DFT results

trigonal NbTi2N3 in P-3m1, [0001] axis strained uniaxially by +0.75%
functional: GGA-PBE
lattice parameter along the a axis: 3.026 Å
c-axis length: 7.580 Å
mass per unit volume: 6.372 g cm⁻³
average nearest-neighbor distance: 2.138 Å
shortest Ti nearest-neighbour distance: 2.120 Å
largest Ti–ligand distance in the first coordination shell: 2.139 Å

rhombohedral ordered Sn0.5Ge0.5Te in R3m
functional: PBE0
computed lowest direct bandgap: 0.982 eV

rhombohedral TiSrO3 in R3m
functional: WC
computed lowest direct bandgap: 2.594 eV
observed: TiSrO3 (cubic perovskite): smallest direct gap = 3.75 eV (Γ-Γ)

ThCr2Si2-type Pd2BaAs2, biaxially strained by +2.4% in the (001) plane
functional: GGA-PBEsol
D(E) averaged from about 0.2 eV below to about 0.2 eV above EF: 0.435 states/eV per atom
total energy per atom referenced to zero strain: 9.167 meV per atom
half-trace of the in-plane stress tensor (compression negative): 2.915 GPa